Simulation summary

## amorphous HfO2 with 6.7 OH/nm², reaction O-[C6H11]* + Hf(NMe2)4 → O-Hf(NMe2)3* + [C6H11]NMe2 (Hf(NMe2)4 = tetrakis(dimethylamido)hafnium) at a full inhibitor layer of 3-hexyne (bound by hexyne + H* → C6H11*; 2.5 per nm²), 1.19 nm² supercell, gas pressure 10 Pa
transition-state theory on optB88-vdW//r2SCAN+rVV10 results
remark: not checked against measurements; an unconfirmed saddle; one patch of a glass that a learned potential made; with estimated vibrations
Arrhenius parameter Ea for the rate constant from the adsorbed state at 250 °C: 1.45 eV
log10 of the rate constant from the adsorbed state in s⁻¹ at 250 °C: -5.0
log10 of the reverse rate constant in s⁻¹ at 250 °C: 0.1
log10 of the fraction of impinging molecules that react at 250 °C: -15.4

## surface reaction HCl_ad → Cl_ad + H_ad on the Ni termination of δ-Ni2Si(100) (unit cell with b < a < c)
rev-vdW-DF2 results
remark: this method missed its lab check; the saddle is mainly another motion than the bond's breaking
activation energy (Ea) relative to the adsorbed reactant state: 0.05 eV
saddle-point energy with respect to the gaseous reactant: -0.43 eV